Simulation summary

We ran r2SCAN on Y2Pt2Ag (#71) and found that its density of states within about 0.2 eV of the Fermi level is 0.493 states/eV per atom, its Drude plasma energy (mean over directions) is 3.425 eV and its resistivity times mean free path, ρλ (mean over directions) is 21.31 10⁻¹⁶ Ω m².
We ran PET-MAD-S 1.6+D3(BJ) (machine-learned potential) on Cd3Hg2Zn3S8 (#156) ((0001) biaxial strain, ε = -1%) and found that its lowest optical phonon at the zone centre (negative if imaginary) is 14.19 cm⁻¹.
When PbCd2Se2S (Cm) is calculated with HSE06, the calculated band gap is 2.35 eV.
We ran PBEsol on SrTaO2 (C2/m) and found that its volume is 12.8 Å³/atom.